tetragonal MnFeCo₃Ni₃ (P4̄m2) by PBEsol → net spin moment 1.39 μ_B/atom
orthorhombic WCoSi (Pnma), keeping the WPdSi lattice by PBE → electronic DOS in a window of about ±0.4 eV centered on the Fermi energy 0.762 states/eV per atom
orthorhombic HfGe₃O₈ (Cmmm), -3.6% equibiaxial strain in (001), other strain components zero by PBEsol → calculated min. direct gap 2.598 eV
orthorhombic SbB₅P₆ (Amm2) by rev-vdW-DF2 → density 2.945 g cm⁻³, ⟨dNN⟩ 1.913 angstrom, a 6.742 angstrom, cell parameter along the b axis 3.306 angstrom, unit-cell edge length c 18.30 angstrom, mean bond length between the Sb site and its 3 nearest neighbours 2.375 angstrom
Bi2S3, sheet by LDA → average in-plane Young's modulus of the sheet 74.19 N/m
rhombohedral ordered Ta₀.₅Nb₁.₅CN (R3̄m) by PBE → electronic DOS in a window of about ±0.2 eV centered on the Fermi energy 0.411 states/eV per atom
Li4CaMgSn2 (R-3m) by vdW-DF-cx → heat of formation -0.45 eV/atom
monoclinic HfNbO₄ (C2/m) by r2SCAN → density 6.745 g cm⁻³, ⟨dNN⟩ 1.965 angstrom, a 13.36 angstrom, cell parameter along the b axis 3.870 angstrom, unit-cell edge length c 6.839 angstrom, conventional unit cell angle β 110.9 degrees
GaS (gallium(II) sulfide), 2D sheet, uniaxial strain εxx = +0.8%, x ∥ shortest lattice vector by PBEsol → ⟨dNN⟩ 2.330 angstrom, thickness between the outermost atoms 4.596 angstrom, min. Ga–1NN distance 2.330 angstrom, maximum first-shell bond length around gallium 2.433 angstrom, in-plane strain perpendicular to the loading direction -0.215 %
HfSeTe, 2D sheet, isotropic in-plane strain of +6% by r2SCAN (remark: doubtful) → ionization potential (IP) 5.53 eV
cubic Rb₂YAuCl₆ (Fm3̄m) by PBE → volume per atom 31.1 Å³ per atom
HfSiO4 (C2) by r2SCAN → calculated E_gap 5.32 eV; vs measured: HfSiO4 (amorphous): band gap 6.0 eV